Simulation summary

Calculations on a neutral yttrium monovacancy (V_{Y}) in LaY2In6 (P6/mmm, hexagonal) (27-atom cell) with mBEEF yield a density of states within about 0.4 eV of the Fermi level of 0.539 states/eV per atom.
With r²SCAN, we obtain for Re substituting for Mg (4-fold site) in Mg3BN3 (P4/mmm) (1 in 24) (remark: doubtful) a mean distance from the doped site to its 4 nearest neighbours of 2.109 Å.
With HSE06+D3, we obtain for a sheet of Hf2TiSe6 (P-31m) (1 layer) a cleavage energy of 0.26 J/m².
With HSE, we obtain for a silver-for-palladium substitution (Ag_{Pd}) (site 1 of 2) in Sr8Pd5Au (I-4, tetragonal) (20% Ag) a density of states within about 0.4 eV of the Fermi level of 0.441 states/eV per atom.
With HSE12, we obtain for SrIn2I4 (C2/m, monoclinic) a calculated smallest direct gap of 3.486 eV.
Calculations on an antimony-for-molybdenum substitution (Sb_{Mo}) (8-fold site) in a sheet of MoSTe (1 in 12) with r²SCAN+rVV10 yield an ionization potential of 5.09 eV.
Calculations on the (001) surface of PtBiSe (P213, cubic) (9.7 Å film) with r²SCAN+SOC yield a work function of 4.50 eV.
Calculations on the (100) surface of Pb4SnSSe4 (C2/m, monoclinic) (12.3 Å film) with MS-PBEl yield an ionization potential of 4.60 eV.